Calculated properties

Hf3S2Se5TaTe (space group Pm, #6) was studied in LDA, where its mean density of states in a window of roughly ±0.4 eV centred on E_F equals 0.345 states/eV per atom.
Hf2MnO3 (space group P-62c, #190) was studied in PBEsol+SOC, where its mean density of states in a window of roughly ±0.4 eV centred on E_F equals 0.300 states/eV per atom, its largest on-site spin moment equals 3.710 Bohr magnetons and its maximum on-site orbital magnetic moment (absolute value) equals 0.007 Bohr magnetons.
TaNb2VN4 (space group P3m1) was studied in LDA, where its mean density of states in a window of roughly ±0.4 eV centred on E_F equals 0.182 states/eV per atom.
Within HISS+SOC, a Nb-on-Pd substitution in GePdTi (space group P-62m, #189) (16.7% Nb-doped) (remark: doubtful: this method may have relaxed the cell to another structure than the given one) is found to have a mean density of states in a window of roughly ±0.4 eV centred on E_F of 0.367 states/eV per atom.
Within PBEsol, a neutral Ta-on-Hf antisite in HfTa3C4 (space group Cmmm) (32-atom cell) is found to have a mean density of states in a window of roughly ±0.4 eV centred on E_F of 0.299 states/eV per atom.
Within HSE06, a H-on-O substitution (next to 1 Cu) in Ca2CuO3 (space group Immm, #71) (6.67% H-doped) (remark: doubtful: the average over energy may be far from the value at the Fermi level itself, and can even change the other way) is found to have a mean density of states in a window of roughly ±0.4 eV centred on E_F of 0.105 states/eV per atom.
Within MS0, NbSe2 (space group P-6m2, #187) is found to have a mean density of states in a window of roughly ±0.4 eV centred on E_F of 0.729 states/eV per atom.
AgBa2In7 (space group P-4m2, #115) was studied in rev-vdW-DF2, where its mean density of states in a window of roughly ±0.4 eV centred on E_F equals 0.384 states/eV per atom.
Neutral Nb on the Ta site in C3Nb5Ta (space group R3, #146) (cell size N_atoms = 36) was studied in HSE06 (remark: doubtful: the average over energy may be far from the value at the Fermi level itself, and can even change the other way), where its mean density of states in a window of roughly ±0.4 eV centred on E_F equals 0.266 states/eV per atom.
Within PBEsol, Ge3Si5Ti3Zr (space group P2, #3) is found to have a mean density of states in a window of roughly ±0.4 eV centred on E_F of 0.372 states/eV per atom.
A neutral missing Y atom (next to 2 Bi, 6 Mg and 6 Y) in BiMg5Y6 (space group Immm, #71) (cell size N_atoms = 24) was studied in r2SCAN+SOC, where its mean density of states in a window of roughly ±0.4 eV centred on E_F equals 0.820 states/eV per atom.
A Cu-on-Mg substitution (11-fold site) in beta′-Mg9Si5 (site fraction 1/18) was studied in HSE06, where its mean density of states in a window of roughly ±0.4 eV centred on E_F equals 0.159 states/eV per atom.
Within r2SCAN-L, a neutral missing Sn atom in InNi3Se2Sn (space group R-3m, #166) (cell size N_atoms = 28) is found to have a mean density of states in a window of roughly ±0.4 eV centred on E_F of 0.544 states/eV per atom.
AlBTa (space group C2/c, #15) was studied in HSE06, where its mean density of states in a window of roughly ±0.4 eV centred on E_F equals 0.272 states/eV per atom.
A neutral native Sn interstitial in Ba2GeMg4Sn3 (space group P-4m2, #115) (cell size N_atoms = 30) was studied in PBEsol, where its mean density of states in a window of roughly ±0.4 eV centred on E_F equals 0.240 states/eV per atom.
A neutral native Hf interstitial in Ge3HfLa2Rh4 (space group P-4m2, #115) (cell size N_atoms = 30) was studied in PBEsol, where its mean density of states in a window of roughly ±0.4 eV centred on E_F equals 0.576 states/eV per atom.